Calculations on one impact of a neutral 25 eV He atom on structurally reorganized variant of NH2- and NH-bearing amorphous Si3N4 (θ = 0° from the surface normal, impact parameter b = 1.12 Å (N, depth 4.2 Å) and 0.41 Å (Si, depth 5.2 Å), T_slab = 0 K, depth = 0 at the topmost host atom, negative above) with r2SCAN molecular dynamics (remark: the pseudopotentials make the closest collision's repulsion too low; one trajectory, not a mean; a learned potential made the glass) yield a potential energy change ΔV at 54.3 fs along the trajectory of 6.07 eV and a potential energy change ΔV at 95 fs along the trajectory of 4.93 eV.